First-principles data

| Crystal | System | Functional | Remark | Result |
|---|---|---|---|---|
| interstitial Au in amorphous Ru37Ta37N26 | relaxed from the largest voids, site-averaged | PBEsol on r2SCAN geometries | the same calculation in r2SCAN missed its lab check; a learned potential made the glass; single hops understate the barrier to diffusion | migration barrier of the lowest-energy single hop, relative to its starting site 1.52 eV; insertion energy at the transition state of the easiest hop, with respect to bulk Au 2.76 eV |
| dissociative attachment (e + BiF → Bi + F⁻, gas phase) | - | r2SCAN-D4//ωB97X-D3(BJ) | not checked against measurements | thermodynamic threshold energy at 0 K 0.69 eV |